Al₅Rh₆Ti [Cmmm, #65] / PET-OMat-S (machine-learned potential) / shear modulus (VRH average) 59.37 GPa / E_Hill 161.2 GPa / VRH Poisson's ratio 0.357 / polycrystalline P-wave velocity 5.767 km/s / polycrystalline shear wave velocity 2.719 km/s / θD from elastic constants 379.9 K
SnBa₂STe₂Se [Immm, #71] / PET-MAD-S 1.6 (machine-learned potential) / shear modulus (VRH average) 13.86 GPa / E_Hill 36.89 GPa / VRH Poisson's ratio 0.331 / polycrystalline P-wave velocity 3.219 km/s / polycrystalline shear wave velocity 1.617 km/s / θD from elastic constants 166.7 K
ordered Sn₁.₂₅Ge₀.₇₅Pb [P3m1, #156] / MACE-MPA-0 (machine-learned potential) / shear modulus (VRH average) 7.33 GPa / E_Hill 20.59 GPa / C11 45.39 GPa / C12 28.96 GPa / C13 31.68 GPa / C33 48.75 GPa
BiYbO₂ [R-3m, #166] / MACE-MPA-0 (machine-learned potential) / shear modulus (VRH average) 42.37 GPa / E_Hill 110.3 GPa / C11 147.1 GPa / C12 54.85 GPa / C13 48.63 GPa / C33 258.6 GPa